Calculated properties

Ti on Si's site next to interstitial C in 4H-SiC (space group P63mc) (4H polytype, charge -1, spin 1/2, on the quasi-cubic site of Si, about Cs symmetry, nucleus: C with 1 C at 1.38 Å, 1 Si at 1.71 Å and 1 Ti at 1.91 Å, part of the defect and with the most spin) was studied in DFT-HSE06, where its ¹³C isotropic hyperfine parameter a_iso equals 44.5 MHz, its b(¹³C) (where A∥ = a + 2b) equals 45.8 MHz, its net unpaired spin inside the atomic Voronoi polyhedron equals 0.491 electrons, its s-projected spin magnetization within the atom's PAW sphere equals 0.015 electrons and its spin-up minus spin-down p occupation in the atom's PAW sphere equals 0.258 electrons.
A nearest-neighbor B_C–Cᵢ pair in cubic diamond (C) (charge 0, spin 1/2, about Cs symmetry, nucleus: C with 4 C at 1.49 to 1.55 Å, 3.41 Å from the atom with the most spin, mean of 2 alike) was studied in DD-PBE0 on HSE06 geometries, where its ¹³C isotropic hyperfine parameter a_iso equals 14.0 MHz, its b(¹³C) (where A∥ = a + 2b) equals 1.61 MHz and its net unpaired spin inside the atomic Voronoi polyhedron equals 0.012 electrons.